Computed values

Q: What does DFT-PBEsol give for the band of the bend of OH bonded to Ga and In (the lower in wavenumber of 2 such; one mode per cell) at the reacting site before the step O-H* + O-MoO2Cl* → (O)2MoO2* + HCl (earlier: MoO2Cl2 binds at O-H and loses Cl as HCl) on amorphous InGaZnO4 slab bearing 6.9 OH per square nanometer of surface (1.2 nm² supercell) (remark: not checked against measurements; one small patch, and a learned potential made the glass; rough, from few k-points)?
A: The total in-plane IR intensity per cell (both components added) is 47 km/mol.

Task: estimate the DFT (LDA) result for a perovskite SrTiO3/BaZrO3 (111) superlattice (2/2 cation-plane stacking, zero stress, P1 symmetry, pseudocubic a ≤ b ≤ c) (remark: the same calculation in PBEsol on the r2SCAN+rVV10 structure missed its lab check).
Answer: high-frequency dielectric constant along a 5.53, b-axis optical permittivity 5.54 and high-frequency dielectric constant along c 5.59

Task: estimate the DD-RSH-CAM result for manganese at an interstitial site (Mn_i) in B3 AlSb (remark: this charge state isn't settled).
Answer: nearest-neighbour Mn–Sb distance, charge state +2 2.76 angstrom and nearest-neighbour Mn–Al distance, charge state +1 2.80 angstrom

Q: What does r2SCAN ΔSCF give for a beryllium–vacancy defect pair (Be_B–V_N) in h-BN (P6_3/mmc) (at the measured lattice, charge 0, atom: Be with 2 N at 1.56 Å, part of the defect) (remark: such values missed their lab check, which had only other elements)?
A: The Be 1s core-level shift with respect to Be_B in the -1 charge state is 2.80 eV.

Task: estimate the binary-encounter-Bethe (BEB) theory on G0W0 levels//ωB97X-D3(BJ) result for gaseous InH(OH)2 (name: hydridodihydroxoindium) (remark: not checked against measurements).
Answer: ionization rate constant Kiz for Maxwellian electrons at Te = 2 eV 1.5e-16 m³/s, ionization rate constant Kiz for Maxwellian electrons at Te = 3 eV 1.4e-15 m³/s, ionization rate constant Kiz for Maxwellian electrons at Te = 5 eV 9.8e-15 m³/s and ionization rate constant Kiz for Maxwellian electrons at Te = 10 eV 5.4e-14 m³/s

Q: What does HSE06 on r2SCAN geometries give for an O atom (bonded to 4 In; 2.82 Å from the defect) at interstitial H (charge -1; as a hydroxyl; nearest metals Zn at 2.6 Å, In at 2.6 Å, In at 2.7 Å, In at 2.8 Å and In at 2.8 Å) in amorphous In-Zn oxide (In:Zn = 5:1) (remark: such values missed their lab check; a learned potential made the glass; it may ionize in a larger cell; metals trap two of the electrons, and in HSE06 such forms are almost never as stable as charge +1; includes a lasting rearrangement of the glass)?
A: The electric quadrupole coupling constant C_Q of the O-17 nucleus is 3.89 MHz.

Q: What does RPBE on r2SCAN geometries give for dissolved Ta in V2N (P-31m) (rich limits set by the pure elements or spontaneous vacancies, ignoring other compounds) (remark: not checked against measurements; this route is in doubt)?
A: The equilibrium Ea for interstitial diffusion from the ground-state site, V-rich is 6.74 eV and the equilibrium Ea for interstitial diffusion from the ground-state site, N-rich is 8.01 eV.

Task: estimate the PBEsol on HSE06 geometries result for a carbon–magnesium defect pair (C_O–Mg_Hf) in m-HfO2 (-1 charge state, spin-1/2, at the O site with 3 Hf neighbors at an average distance of 2.08 Å, near-C1 symmetry) (remark: this charge is never the stable one).
Answer: net spin magnetization summed over all C sites 0.59 electrons, net spin magnetization summed over all Hf sites 0.12 electrons, net spin magnetization summed over all Mg sites 0.01 electrons and net spin magnetization summed over all O sites 0.28 electrons